Computed values

According to Eliashberg theory (on r²SCAN's linear response, with PBEsol's spin-orbit correction), Ir2BaP2 [No. 139] has a ξ_clean (r²SCAN, incl. spin-orbit coupling correction, if any) of 173 nm, a λ × mean-squared phonon energy from r2SCAN (SOC correction included, if any) of 319 meV² and a r2SCAN logarithmically averaged phonon energy ħω_log, with the spin-orbit coupling correction if any of 15.5 meV.
According to anisotropic Eliashberg theory in r²SCAN, RhCu3Be4 [Im-3m] (spin-orbit: if heavy) has a T_c (anisotropic Eliashberg, r2SCAN, any SOC correction included) of 3.2 K.
At the TASK level, Li4YMgP3 [R3m] shows a computed TASK lowest direct band gap minus fundamental band gap of 0.83 eV.
At the r2SCAN level, Sc2NaB2O2 [No. 166] shows a cell volume per atom of 11 A^3/atom.
According to HSE06, InYO2F2 [No. 4] has a computed band gap of 4.2 eV.
According to r²SCAN+rVV10, WCu2Te4 [No. 121] has a shear modulus of 18 GPa and a modulus of elasticity in tension of 44 GPa.
According to PBE0, BaLa2O4 [Pnma] has a magnetization M of 0.0 μB per atom.
At the Boltzmann equation in PET-MAD, on a structure that the potential relaxed and DFT didn't level, yttrium tungstate [No. 2] (temperature: 300) shows an average κ_L at 300 K (MLIP, BTE) of 1.46 W/mK, a largest principal value of the lattice thermal conductivity tensor at 300 K (machine learning interatomic potential, phonon BTE) of 1.69 W/mK, a min. principal κ_L (300 K, BTE, MLIP) of 1.29 W/mK, a κ_L,max/κ_L,min at 300 K (MLIP, BTE) of 1.31, a mean phonon thermal conductivity κ_ph at 300 K for isotopically pure material (Boltzmann transport, machine-learned force field) of 1.46 W/mK and a MLIP-BTE average phonon linewidth normalized by frequency at 300 K of 3.40 %.
According to PBEsol, LaSb9As [No. 129] has a cell volume per atom of 28 A^3/atom.
At the r²SCAN+rVV10 level, Al2ZnGeSb4 [No. 17] shows a bulk modulus B of 56 GPa.
According to r²SCAN+U, Ti2Th2O7 [No. 227] has a volumetric mass density of 7.70 g/cm^3 and an energy above the convex hull of competing phases of 134 meV per atom.
According to r²SCAN+rVV10, Ga2HgS2 [No. 166] has a cell volume per atom of 23 A^3/atom.
According to r2SCAN, Zn4Nd [No. 63] has a heat of formation of -0.4 eV per atom.
At the G0W0 with spin-orbit coupling level, BaSr2O4 [No. 139] shows a computed band gap of 4.2 eV.
According to strained cells' stresses (r²SCAN+rVV10), triberyllium dinitride [No. 194] (temperature: 300, bands: hse06, carriers: electrons, doping: 19) has a longitudinal modulus M passed to AMSET of 478 GPa.
Experimentally, Be2Rh (phase not stated) has a density of 6.775 g/cm³ (X-ray density). According to r2SCAN, Be2Rh [No. 139] has a volumetric mass density of 6.79 g/cm^3, an energy above the convex hull of competing phases of 53 meV per atom, a cohesive energy of the solid of 4.88 eV per atom and a density of states at the Fermi level of 0.19 per eV per atom.
At the r²SCAN, harmonic level, TiLiO2 [No. 115] shows a r²SCAN maximum phonon frequency ω_max of 672 cm⁻¹, a lowest r2SCAN phonon frequency at zone-boundary points q = G/2 (negative if imaginary) of 97 cm⁻¹, an ω_upper/ω_lower of the lowest phonon gap (r2SCAN, 1 if none) of 1 and a r2SCAN harmonic volumetric specific heat at 298 K of 3.53 MJ/(m³·K).
At the r2SCAN level, CuAlSi2As4 [I-42m] shows a shear modulus of 49 GPa and a modulus of elasticity in tension of 123 GPa.
At the r²SCAN+rVV10 level, Au3La3Sb4 [No. 220] shows a heat of formation of -1.1 eV per atom.
At the HSE06 level, Ge9O3N10 [No. 11] shows a computed minimum direct band gap of 3.75 eV.
According to r²SCAN+U, TlCu3O2 [P-3m1] has a bulk modulus B of 24 GPa.
At the r2SCAN level, half-Heusler yttrium palladium bismuthide [No. 216] shows a bulk modulus B of 87 GPa.
According to r2SCAN, Ru4Ge3Si [No. 146] (spin polarisation off) has a volumetric mass density of 9.64 g/cm^3 and a cohesive energy of the solid of 5.53 eV per atom.
At the rev-vdW-DF2 level, GaNbSi [No. 63] shows a volumetric mass density of 6.80 g/cm^3, an energy above the convex hull of competing phases of 6 meV per atom and a density of states at the Fermi level of 0.24 per eV per atom.